When the (010) face of Ti2BC (No. 11) (t_film = 9.1 Å) is calculated with PBEsol, the nearest-neighbor distance averaged over all atoms is 1.979 angstrom, the height difference between the highest and lowest nuclei in the film is 7.646 angstrom and the shortest nearest-neighbor distance is 1.721 angstrom.

When the (110) surface of AlSb (F-43m) (19.6 Å film) is calculated with PBEsol, the ionisation energy is 4.84 eV. In the lab, the (110) surface of AlSb (F-43m) shows an ionisation energy of 5.22 eV (single crystal, (110) face, 2e+17 carriers per cm³, 300 K, p-type, photoemission threshold).

When a neutral vacant carbon site (next to 6 Zr) in Zr3TiC4 (No. 221) (cell size N_atoms = 32) is calculated with r²SCAN, the near-Fermi-level density of states (DOS, window half-width ≈ 0.4 eV) is 0.184 states/eV per atom.

We ran PBEsol on the (010) face of PtPdSi2 (No. 26) (t_film = 12.2 Å) and found that its E_vac − EF is 4.68 eV.

We ran PBEsol on the (110) surface of ZrPtGe (F-43m) (4.3 Å film) and found that its E_surf is 1.96 J/m^2.

We ran MACE-MPA-0 (machine-learned potential) on HfGeO4 (hafnium germanate) (No. 12) and found that its Hill-averaged shear modulus GH is 28.38 GPa, its isotropic Young's modulus in the Voigt–Reuss–Hill (VRH) scheme is 79.80 GPa, its Γ-point frequency of the computational cell's topmost phonon branch is 857.2 1/cm, its Poisson's ratio (Voigt–Reuss–Hill average) is 0.406, its polycrystalline longitudinal sound velocity is 5.183 km s⁻¹ and its transverse wave speed cT in a polycrystalline solid is 2.062 km s⁻¹.

When 2H-stannic sulfide (No. 164) is calculated with PBE+D3(BJ), the volume is 22.5 Å³ per atom.

We ran PBE on the (11-20) face of MgGeN2 (magnesium germanium nitride) (No. 156) (t_film = 6.5 Å) and found that its electron affinity is 4.09 eV.

We ran r²SCAN on TiMoN2 (P-3m1) and found that its near-Fermi-level density of states (DOS, window half-width ≈ 0.4 eV) is 0.351 states/eV per atom.

When a neutral vacant hafnium site in Hf2ZrSe6 (No. 12) (pure-element reservoirs, 27-atom supercell) is calculated with MACE-MPA-0+D3(BJ) (machine-learned potential) (remark: doubtful: the cell, or its vacuum, may be too small for this result), the E_f is 6.64 eV.

When Au2In3Sn (R3m) is calculated with PBEsol, the volume is 23.7 Å³ per atom.

When the (11-20) face of GaAl3P3As (No. 160) (t_film = 5.8 Å) is calculated with HSE06 (remark: doubtful: the step to a band edge, which was taken from another method's bands, may not hold here), the ionisation energy is 5.97 eV.